Relaxed structures from a DFT study of F on O's site next to F on O's site in Sc2O3 (Ia-3)

They can include metastable forms and reference structures, such as a clean host or a free molecule. Learned potentials proposed many of the starting structures, and made any amorphous part.

A periodic cell (F2O94Sc64, charge -1, net moment 1 μB), relaxed in DD-r2SCAN (23.5% exact exchange):
160
Lattice="0 9.7988 9.7988 -9.7988 -9.7988 0 0 -9.7988 9.7988" pbc="T T T"
O -1.504 -1.158 1.081
O -3.777 -3.412 1.179
O -6.07 -5.963 1.508
Sc -7.341 -7.349 2.449
Sc -4.551 -4.898 2.452
Sc -2.389 -2.489 2.518
Sc -0.343 0.004 2.453
O -8.626 -8.733 3.382
O -6.085 -3.84 3.386
O -3.741 -1.052 3.428
O -5.961 -8.285 3.739
O -3.833 -6.413 3.731
O -8.282 -6.06 3.827
O -1.051 -1.422 3.767
O -1.519 1.189 3.832
O -3.466 -3.729 3.875
Sc -9.795 -7.348 4.53
Sc -4.908 -2.445 4.565
Sc -7.351 -9.457 4.905
Sc -2.409 -5.2 4.864
Sc -7.352 -4.552 4.898
Sc -2.454 -0.339 4.901
Sc -4.889 -7.339 5.249
Sc -0.053 -2.492 5.223
O -3.423 1.153 5.938
O -8.284 -10.957 5.976
O -3.382 -8.638 5.964
O -6.42 -6.063 5.972
O -1.554 -3.735 6.049
O -1.069 3.381 6.003
O -8.736 -8.278 6.057
O -1.046 -6.409 6.077
O -5.974 -3.391 6.076
O -3.843 -1.515 6.085
O -8.645 -13.646 6.413
O -6.064 -8.729 6.423
O -3.739 -5.966 6.421
O -8.64 -3.839 6.409
O -1.177 -1.063 6.433
Sc -7.356 -12.248 7.344
Sc -9.444 -9.808 7.345
Sc -2.447 -7.339 7.339
Sc -5.241 -4.909 7.342
Sc -4.562 -0.007 7.35
Sc -2.472 2.432 7.29
Sc -0.376 4.892 7.329
Sc -4.549 -9.803 7.354
Sc -7.368 -7.357 7.364
Sc -0.355 -4.896 7.361
Sc -7.362 -2.456 7.35
Sc -2.452 -2.441 7.368
O -8.635 -15.765 8.293
O -6.055 -10.869 8.295
O -1.161 -8.734 8.285
O -8.668 -5.948 8.333
O -3.748 -3.836 8.302
O -6.066 -1.078 8.281
O -1.176 1.075 8.277
O -1.615 3.724 8.54
O -8.728 -11.318 8.642
O -3.834 -8.286 8.636
O -5.975 -6.407 8.642
O -8.726 -1.5 8.621
O -3.845 1.501 8.621
O -6.406 -13.539 8.735
O -3.377 -10.964 8.739
O -8.305 -8.642 8.72
O -1.515 -6.063 8.743
O -1.068 -3.382 8.663
O -1.049 6.393 8.656
O -6.427 -3.739 8.755
O -3.4 -1.163 8.754
Sc 0 -7.349 9.448
Sc -0.127 2.493 9.413
Sc -4.868 -12.274 9.464
Sc -4.895 -2.447 9.453
Sc -7.345 -15.049 9.796
Sc -7.345 -10.135 9.797
Sc -2.442 -9.456 9.806
Sc -7.332 -5.219 9.792
Sc -2.447 -4.546 9.803
Sc -7.344 -0.346 9.796
Sc -2.458 0.342 9.799
Sc -2.374 5.199 9.845
Sc -4.895 -7.356 10.147
Sc -4.896 2.449 10.14
Sc -0.009 7.382 10.15
Sc -9.793 -12.247 10.154
F -0.696 4.145 10.716
F -8.431 -6.812 10.797
O -8.285 -13.538 10.861
O -6.373 -8.653 10.888
O -3.39 -6.062 10.857
O -8.371 -3.81 10.905
O -1.508 -1.167 10.866
O -6.409 1.162 10.864
O -3.418 3.713 10.865
O -8.731 -16.215 10.961
O -5.952 -11.333 10.967
O -1.061 -8.279 10.959
O -3.827 -3.38 10.964
O -5.954 -1.511 10.955
O -1.053 1.479 10.951
O -8.625 -10.863 11.313
O -3.723 -8.738 11.311
O -6.06 -5.952 11.32
O -1.161 -3.832 11.319
O -8.616 -1.063 11.301
O -3.732 1.054 11.303
Sc -9.444 -14.698 12.242
Sc -7.346 -12.254 12.248
Sc -5.222 -9.836 12.245
Sc -2.447 -7.35 12.242
Sc -4.536 -4.892 12.244
Sc -7.34 -2.462 12.242
Sc -2.441 -2.445 12.25
Sc -0.337 -0.001 12.246
Sc -2.433 2.463 12.23
Sc -7.241 -7.368 12.347
Sc -5.245 0.002 12.251
Sc -9.693 -4.691 12.395
O -8.605 -8.726 13.191
O -1.164 -5.957 13.157
O -6.034 -3.833 13.177
O -3.729 -1.063 13.188
O -1.185 3.754 13.235
O -8.741 -13.187 13.535
O -3.841 -6.413 13.523
O -1.058 -1.519 13.536
O -6.425 -10.966 13.629
O -5.93 -8.315 13.556
O -8.309 -6.031 13.561
O -3.375 -3.732 13.628
O -8.629 -3.289 13.582
O -6.398 -1.161 13.628
O -1.497 1.14 13.626
Sc -9.793 -7.347 14.34
Sc -4.894 -2.447 14.348
Sc -7.348 -9.469 14.714
Sc -2.448 -5.251 14.679
Sc -7.349 -4.538 14.68
Sc -2.442 -0.352 14.702
Sc -0.005 -2.456 15.049
Sc -4.9 -7.343 15.054
O -6.427 -6.068 15.749
O -8.286 -10.971 15.761
O -1.521 -3.737 15.761
O -8.731 -8.294 15.861
O -5.966 -3.387 15.856
O -3.83 -1.517 15.867
O -6.074 -8.736 16.22
O -3.751 -5.962 16.176
O -1.159 -1.072 16.216
Sc -9.451 -9.796 17.147
Sc -7.354 -7.342 17.145
Sc -5.241 -4.891 17.15
Sc -2.452 -2.466 17.169
O -3.734 -3.834 18.079
O -5.965 -6.414 18.425
O -8.283 -8.632 18.533

A periodic cell (F2O94Sc64, charge +2), relaxed in r2SCAN:
160
Lattice="0 9.8338 9.8338 -9.8338 -9.8338 0 0 -9.8338 9.8338" pbc="T T T"
O -1.518 -1.167 1.071
O -3.857 -3.392 1.17
O -6.081 -5.97 1.512
Sc -4.561 -4.901 2.444
Sc -7.372 -7.368 2.461
Sc -2.453 -2.448 2.464
Sc -0.348 0.005 2.458
O -8.659 -8.76 3.398
O -6.078 -3.866 3.405
O -3.753 -1.064 3.404
O -5.976 -8.314 3.748
O -3.871 -6.426 3.755
O -8.318 -6.076 3.85
O -1.067 -1.514 3.755
O -3.403 -3.746 3.852
O -1.518 1.173 3.85
Sc -4.902 -2.455 4.583
Sc -0.001 2.459 4.564
Sc -7.378 -9.485 4.913
Sc -2.46 -5.251 4.935
Sc -7.384 -4.573 4.939
Sc -2.454 -0.343 4.915
Sc -9.832 -12.287 5.269
Sc -4.928 -7.381 5.282
O -8.319 -11.001 6.005
O -3.389 -8.665 5.975
O -6.434 -6.087 5.982
O -1.518 -3.744 5.986
O -3.399 1.169 5.988
O -8.773 -8.318 6.091
O -1.064 -6.435 6.077
O -5.986 -3.401 6.088
O -3.85 -1.518 6.092
O -1.074 3.392 6.091
O -8.666 -13.682 6.439
O -6.08 -8.766 6.435
O -3.746 -5.983 6.433
O -8.668 -3.854 6.438
O -1.173 -1.059 6.454
Sc -7.377 -12.31 7.366
Sc -9.484 -9.833 7.38
Sc -4.545 -9.828 7.37
Sc -7.356 -7.374 7.353
Sc -2.454 -7.374 7.382
Sc -5.266 -4.917 7.377
Sc -0.346 -4.932 7.367
Sc -7.375 -2.455 7.383
Sc -2.468 -2.467 7.355
Sc -4.585 0.001 7.36
Sc -2.467 2.46 7.371
Sc -0.369 4.93 7.363
O -8.663 -15.816 8.313
O -6.072 -10.893 8.293
O -1.168 -8.764 8.314
O -8.661 -5.978 8.298
O -3.749 -3.85 8.315
O -6.084 -1.072 8.318
O -1.161 1.07 8.392
O -8.743 -11.327 8.725
O -3.849 -8.313 8.66
O -5.984 -6.435 8.663
O -1.067 -3.398 8.658
O -8.766 -1.518 8.667
O -3.859 1.503 8.66
O -1.07 6.436 8.666
O -6.435 -13.577 8.765
O -3.4 -11.004 8.766
O -8.296 -8.652 8.754
O -1.517 -6.083 8.762
O -6.439 -3.752 8.772
O -3.396 -1.181 8.776
O -1.512 3.749 8.77
Sc -9.772 -7.308 9.397
Sc -9.832 -17.209 9.486
Sc -4.906 -12.304 9.476
Sc -4.936 -2.469 9.486
Sc -7.283 -10.16 9.738
Sc -7.377 -15.096 9.827
Sc -2.455 -9.482 9.837
Sc -7.365 -5.264 9.838
Sc -2.479 -4.582 9.829
Sc -7.376 -0.348 9.837
Sc -2.516 0.301 9.78
Sc -2.451 5.276 9.834
Sc -0.045 -2.513 10.13
Sc -4.913 -7.375 10.182
Sc -9.832 -2.454 10.188
Sc -4.925 2.461 10.177
O -8.328 -13.534 10.894
O -6.441 -8.673 10.891
O -3.409 -6.085 10.9
O -8.32 -3.761 10.907
O -1.427 -1.104 10.918
O -6.416 1.174 10.902
O -3.387 3.744 10.914
O -8.764 -16.247 11.004
O -6.029 -11.355 10.986
O -1.066 -8.31 11.004
O -8.797 -6.465 10.988
O -3.851 -3.393 11.003
O -5.984 -1.518 11.006
F -1.037 1.571 11.03
O -1.181 -3.84 11.338
O -3.698 1.061 11.345
F -8.641 -10.865 11.398
O -3.753 -8.768 11.351
O -6.101 -5.991 11.355
O -8.663 -1.069 11.355
O -1.174 5.985 11.357
Sc -9.489 -14.75 12.296
Sc -7.29 -12.383 12.328
Sc -5.272 -9.837 12.29
Sc -7.376 -7.381 12.284
Sc -2.459 -7.379 12.293
Sc -9.493 -4.913 12.289
Sc -4.573 -4.924 12.297
Sc -7.38 -2.46 12.293
Sc -2.481 -2.477 12.29
Sc -5.266 -0.004 12.293
Sc -0.417 -0.03 12.436
Sc -2.561 2.513 12.366
O -8.69 -8.809 13.201
O -1.171 -5.976 13.231
O -6.088 -3.854 13.235
O -3.74 -1.071 13.227
O -1.191 3.836 13.227
O -8.752 -13.213 13.577
O -6.001 -8.326 13.574
O -3.856 -6.436 13.582
O -8.773 -3.408 13.584
O -1.06 -1.53 13.595
O -1.54 1.158 13.645
O -6.443 -11.022 13.671
O -8.328 -6.104 13.675
O -3.392 -3.746 13.674
O -6.434 -1.168 13.683
Sc -9.832 -7.365 14.4
Sc -4.927 -2.464 14.396
Sc -2.461 -5.274 14.75
Sc -7.378 -4.572 14.747
Sc -7.375 -9.493 14.755
Sc -2.487 -0.37 14.781
Sc -9.823 -12.302 15.126
Sc -4.921 -7.376 15.097
O -8.314 -11.006 15.821
O -6.437 -6.089 15.813
O -1.521 -3.75 15.818
O -8.768 -8.319 15.903
O -5.991 -3.398 15.919
O -3.85 -1.522 15.917
O -6.091 -8.774 16.261
O -3.749 -5.992 16.275
O -1.17 -1.07 16.269
Sc -9.482 -9.832 17.215
Sc -7.379 -7.376 17.206
Sc -5.27 -4.921 17.206
Sc -2.458 -2.461 17.217
O -3.748 -3.853 18.152
O -5.986 -6.436 18.499
O -8.313 -8.662 18.6

A periodic cell (F2O94Sc64), relaxed in r2SCAN:
160
Lattice="0 9.8338 9.8338 -9.8338 -9.8338 0 0 -9.8338 9.8338" pbc="T T T"
O -1.518 -1.18 1.078
O -3.785 -3.41 1.175
O -6.094 -5.982 1.518
Sc -7.37 -7.373 2.456
Sc -4.56 -4.916 2.46
Sc -2.463 -2.437 2.483
Sc -0.347 -0.004 2.468
O -8.657 -8.774 3.395
O -6.09 -3.854 3.4
O -3.754 -1.052 3.428
O -3.847 -6.433 3.746
O -5.981 -8.318 3.752
O -8.312 -6.085 3.843
O -1.062 -1.487 3.776
O -1.521 1.174 3.847
O -3.423 -3.737 3.873
Sc -9.832 -7.375 4.544
Sc -4.922 -2.459 4.578
Sc -7.375 -9.479 4.922
Sc -2.47 -5.253 4.933
Sc -7.379 -4.567 4.914
Sc -2.459 -0.352 4.922
Sc -4.917 -7.375 5.27
Sc -0.005 -2.443 5.288
O -8.311 -10.992 6
O -3.397 -8.663 5.985
O -6.444 -6.086 5.991
O -1.521 -3.741 6.001
O -3.435 1.152 5.953
O -1.07 3.393 6.024
O -8.768 -8.304 6.086
O -1.062 -6.436 6.108
O -5.989 -3.401 6.096
O -3.85 -1.53 6.1
O -8.664 -13.682 6.444
O -6.09 -8.76 6.449
O -3.755 -5.988 6.447
O -8.668 -3.853 6.434
O -1.173 -1.056 6.461
Sc -2.483 2.436 7.308
Sc -7.371 -12.29 7.384
Sc -9.474 -9.826 7.388
Sc -4.564 -9.836 7.379
Sc -7.395 -7.379 7.389
Sc -2.453 -7.375 7.379
Sc -5.265 -4.92 7.367
Sc -0.351 -4.915 7.384
Sc -7.385 -2.459 7.371
Sc -2.456 -2.456 7.383
Sc -4.576 -0.009 7.374
Sc -0.378 4.911 7.351
O -8.666 -15.818 8.319
O -6.079 -10.9 8.327
O -1.169 -8.768 8.317
O -3.753 -3.852 8.32
O -6.086 -1.078 8.315
O -1.179 1.084 8.313
O -8.697 -5.965 8.372
O -1.629 3.737 8.562
O -8.761 -11.349 8.673
O -3.85 -8.317 8.668
O -5.988 -6.431 8.667
O -1.066 -3.396 8.674
O -8.76 -1.509 8.655
O -3.861 1.502 8.651
O -1.063 6.413 8.707
O -6.429 -13.583 8.77
O -3.391 -11.004 8.772
O -8.338 -8.654 8.773
O -1.519 -6.086 8.777
O -6.442 -3.748 8.782
O -3.4 -1.172 8.778
Sc -0.13 2.506 9.442
Sc -9.832 -17.21 9.485
Sc -4.895 -12.309 9.487
Sc -4.906 -2.453 9.485
Sc -7.373 -15.103 9.833
Sc -7.376 -10.171 9.837
Sc -2.453 -9.485 9.836
Sc -7.332 -5.241 9.806
Sc -2.453 -4.562 9.837
Sc -7.368 -0.349 9.832
Sc -2.469 0.348 9.837
Sc -2.42 5.211 9.844
Sc -9.83 -12.288 10.19
Sc -4.907 -7.381 10.187
Sc -9.832 -2.422 10.178
Sc -4.919 2.455 10.176
F -0.766 4.181 10.749
O -8.315 -13.582 10.898
O -6.408 -8.673 10.925
F -8.518 -6.736 10.909
O -3.4 -6.086 10.896
O -8.399 -3.833 10.93
O -1.514 -1.166 10.904
O -6.431 1.164 10.903
O -3.442 3.734 10.896
O -8.765 -16.273 11.002
O -5.971 -11.37 11.008
O -1.061 -8.324 11.003
O -3.844 -3.392 11.003
O -5.984 -1.527 11.003
O -1.05 1.502 10.995
O -8.652 -1.074 11.346
O -8.655 -10.898 11.358
O -3.739 -8.775 11.351
O -6.083 -5.972 11.356
O -1.167 -3.843 11.356
O -3.736 1.072 11.355
Sc -9.479 -14.75 12.285
Sc -7.373 -12.298 12.292
Sc -5.252 -9.866 12.288
Sc -2.456 -7.381 12.288
Sc -4.556 -4.908 12.288
Sc -7.377 -2.463 12.299
Sc -2.452 -2.45 12.293
Sc -5.264 0.004 12.294
Sc -0.339 0.007 12.291
Sc -2.431 2.499 12.267
Sc -7.255 -7.407 12.392
Sc -9.61 -4.809 12.352
O -8.636 -8.754 13.24
O -1.172 -5.983 13.202
O -6.084 -3.847 13.227
O -3.745 -1.061 13.237
O -1.183 3.867 13.311
O -8.771 -13.233 13.582
O -5.947 -8.347 13.604
O -3.859 -6.437 13.569
O -8.327 -6.06 13.612
O -8.753 -3.353 13.614
O -1.062 -1.51 13.584
O -6.443 -11.01 13.684
O -3.396 -3.742 13.679
O -6.439 -1.171 13.68
O -1.503 1.182 13.675
Sc -9.829 -7.363 14.401
Sc -4.914 -2.455 14.4
Sc -2.459 -5.27 14.729
Sc -7.381 -4.555 14.745
Sc -7.376 -9.502 14.77
Sc -2.453 -0.344 14.752
Sc -4.917 -7.37 15.11
Sc -0.006 -2.461 15.102
O -8.317 -11.009 15.818
O -6.456 -6.089 15.802
O -1.526 -3.747 15.819
O -8.77 -8.317 15.919
O -5.987 -3.397 15.915
O -3.846 -1.518 15.923
O -3.765 -5.985 16.234
O -6.098 -8.77 16.278
O -1.167 -1.07 16.274
Sc -9.484 -9.829 17.209
Sc -7.379 -7.371 17.21
Sc -5.265 -4.912 17.207
Sc -2.462 -2.468 17.225
O -3.751 -3.851 18.138
O -5.985 -6.435 18.49
O -8.314 -8.664 18.603

A periodic cell (F2O94Sc64, charge -1, net moment 1 μB), relaxed in r2SCAN:
160
Lattice="0 9.8338 9.8338 -9.8338 -9.8338 0 0 -9.8338 9.8338" pbc="T T T"
O -1.507 -1.17 1.083
O -3.789 -3.425 1.183
O -6.094 -5.983 1.515
Sc -7.367 -7.375 2.457
Sc -4.565 -4.915 2.46
Sc -2.403 -2.494 2.527
Sc -0.345 0.002 2.463
O -8.654 -8.768 3.394
O -6.107 -3.856 3.398
O -3.754 -1.051 3.442
O -3.849 -6.438 3.744
O -5.98 -8.315 3.751
O -8.311 -6.084 3.842
O -1.052 -1.433 3.78
O -1.525 1.193 3.848
O -3.475 -3.742 3.891
Sc -9.83 -7.374 4.544
Sc -4.926 -2.454 4.581
Sc -7.376 -9.488 4.923
Sc -2.427 -5.226 4.888
Sc -7.378 -4.567 4.916
Sc -2.463 -0.343 4.918
Sc -4.908 -7.367 5.271
Sc -0.048 -2.492 5.252
O -8.311 -10.997 5.997
O -3.394 -8.666 5.984
O -6.444 -6.087 5.991
O -3.436 1.158 5.956
O -1.07 3.392 6.024
O -8.769 -8.306 6.081
O -1.05 -6.434 6.102
O -1.555 -3.747 6.059
O -5.993 -3.403 6.1
O -3.858 -1.523 6.11
O -8.673 -13.695 6.438
O -6.088 -8.763 6.448
O -3.752 -5.987 6.447
O -8.669 -3.854 6.433
O -1.181 -1.064 6.459
Sc -2.48 2.439 7.313
Sc -7.38 -12.291 7.372
Sc -9.475 -9.841 7.373
Sc -4.564 -9.838 7.381
Sc -7.395 -7.383 7.391
Sc -2.456 -7.367 7.367
Sc -5.263 -4.927 7.369
Sc -0.357 -4.915 7.387
Sc -7.388 -2.464 7.375
Sc -2.46 -2.451 7.392
Sc -4.577 -0.008 7.376
Sc -0.379 4.91 7.355
O -8.665 -15.819 8.321
O -6.077 -10.906 8.325
O -1.167 -8.768 8.316
O -3.759 -3.852 8.33
O -6.088 -1.08 8.31
O -1.181 1.078 8.307
O -8.698 -5.967 8.364
O -8.759 -1.504 8.648
O -1.622 3.735 8.568
O -8.761 -11.359 8.671
O -3.85 -8.317 8.667
O -5.994 -6.432 8.672
O -1.069 -3.394 8.69
O -3.86 1.506 8.65
O -1.053 6.417 8.687
O -6.429 -13.586 8.769
O -3.388 -11.006 8.773
O -8.333 -8.671 8.754
O -1.521 -6.086 8.777
O -6.452 -3.751 8.789
O -3.409 -1.169 8.788
Sc -0.13 2.502 9.443
Sc -4.885 -12.319 9.496
Sc 0.001 -7.376 9.481
Sc -4.912 -2.456 9.486
Sc -7.371 -15.105 9.831
Sc -7.371 -10.172 9.833
Sc -2.45 -9.491 9.843
Sc -7.357 -5.238 9.826
Sc -2.455 -4.562 9.838
Sc -7.369 -0.348 9.83
Sc -2.468 0.345 9.835
Sc -2.392 5.219 9.872
Sc -9.828 -12.291 10.191
Sc -4.912 -7.383 10.185
Sc -4.914 2.458 10.177
Sc -0.006 7.412 10.182
F -8.471 -6.834 10.844
F -0.71 4.169 10.753
O -8.315 -13.585 10.897
O -6.395 -8.682 10.924
O -3.402 -6.086 10.893
O -8.405 -3.823 10.944
O -1.514 -1.172 10.903
O -6.432 1.168 10.901
O -3.432 3.725 10.902
O -8.765 -16.274 11.002
O -5.971 -11.376 11.008
O -1.062 -8.311 11
O -3.843 -3.391 11.005
O -5.974 -1.517 10.997
O -1.054 1.487 10.992
O -8.644 -1.065 11.341
O -3.742 1.057 11.346
O -8.655 -10.898 11.354
O -3.734 -8.773 11.352
O -6.084 -5.97 11.361
O -1.166 -3.847 11.36
Sc -9.477 -14.751 12.286
Sc -7.372 -12.298 12.291
Sc -5.242 -9.873 12.288
Sc -2.455 -7.378 12.285
Sc -4.552 -4.909 12.288
Sc -7.369 -2.47 12.287
Sc -2.45 -2.453 12.293
Sc -5.265 0.002 12.294
Sc -0.339 0.001 12.29
Sc -2.44 2.477 12.272
Sc -7.263 -7.396 12.393
Sc -9.71 -4.718 12.428
O -8.634 -8.759 13.238
O -1.17 -5.977 13.202
O -6.06 -3.849 13.223
O -3.741 -1.064 13.235
O -1.189 3.784 13.288
O -8.775 -13.234 13.581
O -5.948 -8.345 13.603
O -3.857 -6.437 13.57
O -8.336 -6.054 13.613
O -8.673 -3.306 13.629
O -1.059 -1.523 13.582
O -6.45 -11.008 13.679
O -3.388 -3.743 13.679
O -6.424 -1.167 13.679
O -1.502 1.151 13.677
Sc -9.827 -7.371 14.391
Sc -4.912 -2.455 14.398
Sc -2.457 -5.271 14.73
Sc -7.376 -4.553 14.734
Sc -7.374 -9.502 14.767
Sc -2.451 -0.353 14.754
Sc -4.917 -7.369 15.11
Sc -0.006 -2.464 15.104
O -8.315 -11.012 15.813
O -6.451 -6.091 15.804
O -1.527 -3.749 15.814
O -8.764 -8.322 15.919
O -5.985 -3.398 15.915
O -3.846 -1.521 15.925
O -3.763 -5.982 16.234
O -6.097 -8.77 16.279
O -1.165 -1.073 16.273
Sc -9.483 -9.83 17.207
Sc -7.38 -7.369 17.207
Sc -5.262 -4.909 17.21
Sc -2.461 -2.475 17.229
O -3.748 -3.849 18.138
O -5.984 -6.438 18.489
O -8.312 -8.661 18.601
